DFT results

We ran PW91 on Li substituting for Cu (6-fold site) in Ti4Cu2O (space group F-43m) (1 in 8) (remark: doubtful: it includes the strain energy of another functional's geometry) and found that its energy of substitution is 0.71 eV. We ran SCAN on Bi substituting for Cd in CdSnS3 (space group R-3) (1 in 6) (remark: doubtful: it includes the strain energy of another functional's geometry) and found that its energy of substitution is 1.61 eV. We ran MACE-MPA-0 (machine-learned potential) on tantalum on the titanium site (Ta(Ti)) in Ti4NbRu5 (space group P4/m) (1 of 12 replaced) and found that its energy of substitution is 0.82 eV. We ran PET-OMat-S (machine-learned potential) on bismuth on the lead site (Bi(Pb)) in PbZnS2 (space group R-3m) (1 in every 8, with -4.5% equibiaxial strain parallel to (0001) in the ordered crystal's frame) (remark: doubtful: it includes the strain energy of another functional's geometry) and found that its energy of substitution is 0.38 eV. We ran PBE+D3 on cadmium on the aluminum site (Cd(Al)) (next to 12 Al) in ZnAl2 (space group P-3m1) (1 of 16 replaced) (remark: doubtful: it includes the strain energy of another functional's geometry) and found that its energy of substitution is 0.49 eV. When hafnium on the niobium site (Hf(Nb)) in TaNbC (space group P3m1) (1 of 9 replaced) is calculated with DFT (PBEsol), the energy of substitution is -0.15 eV. We ran PET-OMAD-S (machine-learned potential) on B substituting for S in Pt3Bi2S2 (space group I213) (1 in 8) and found that its energy of substitution is 1.97 eV. We ran DFT (PBEsol) on Ge substituting for Al in TiNbRu4Al2 (space group R-3m) (1 in 8) and found that its energy of substitution is 0.11 eV. When As substituting for S (next to 1 Ti and 2 Zr) in ZrTiS2Se2 (space group Pm) (1 in 8) is calculated with DFT (LDA) (remark: doubtful: it includes the strain energy of another functional's geometry), the energy of substitution is 2.30 eV. We ran DFT (PBE) on tungsten on the niobium site (W(Nb)) in A15 Nb3Ge (space group Pm-3n) (1 of 24 replaced) and found that its energy of substitution is 0.37 eV. We ran PET-OMat-S (machine-learned potential) on indium on the silicon site (In(Si)) in SiGe (space group P3m1) (1 of 18 replaced) and found that its energy of substitution is 0.89 eV. When fluorine on the oxygen site (F(O)) (site 1 of 4) in Sr3Ti2SnO9 (space group P4/mmm) (1 of 18 replaced) is calculated with DFT (PBE), the energy of substitution is -0.26 eV. We ran DFT (LDA) on Sb substituting for Te in AgAlTe2 (space group R-3m) (1 in 14) and found that its energy of substitution is 0.89 eV. When titanium on the indium site (Ti(In)) in KInTe2 (space group I4/mcm) (1 of 8 replaced) is calculated with MACE-MPA-0 (machine-learned potential), the energy of substitution is -0.39 eV. We ran DFT (PBE) on N substituting for O in Sr2MgReO6 (space group Fm-3m) (1 in 24) and found that its energy of substitution is 2.89 eV. When cobalt on the lithium site (Co(Li)) (site 1 of 2) in Li2TaNbO6 (space group R3) (1 of 8 replaced) is calculated with DFT (PBEsol), the energy of substitution is 3.94 eV. When bromine on the tellurium site (Br(Te)) in rock salt SnTe (1 of 16 replaced) is calculated with DFT (LDA) (remark: doubtful: it includes the strain energy of another functional's geometry), the energy of substitution is -0.20 eV. We ran DFT (r2SCAN) on cadmium on the aluminum site (Cd(Al)) (site 5 of 5) in WMoAl10 (space group P312) (1 of 40 replaced) (remark: doubtful: it includes the strain energy of another functional's geometry) and found that its energy of substitution is 1.46 eV. When titanium on the hafnium site (Ti(Hf)) in Hf2CO (space group R-3m) (1 of 14 replaced) is calculated with PET-OMAD-S (machine-learned potential), the energy of substitution is 0.02 eV. We ran PET-MAD-S 1.6 (machine-learned potential) on antimony on the tellurium site (Sb(Te)) (next to 2 Pb and 4 Sn) in PbSnTe2 (space group P4/mmm) (1 of 16 replaced) and found that its energy of substitution is 0.80 eV. We ran DFT (PBEsol) on molybdenum on the niobium site (Mo(Nb)) in HfTaNbC3 (space group I4mm) (1 of 5 replaced) and found that its energy of substitution is 1.43 eV. We ran DFT (PBEsol) on silver on the copper site (Ag(Cu)) in CuCo2S4 (space group I4_1/amd) (1 of 4 replaced) and found that its energy of substitution is 0.80 eV. We ran DFT (PBE) on aluminum on the silicon site (Al(Si)) in C11b WSi2 (1 of 18 replaced) and found that its energy of substitution is 0.08 eV. When indium on the magnesium site (In(Mg)) in MgSc4CdAl2 (space group R-3m) (1 of 4 replaced) is calculated with optB88-vdW (remark: doubtful: it includes the strain energy of another functional's geometry), the energy of substitution is -0.59 eV.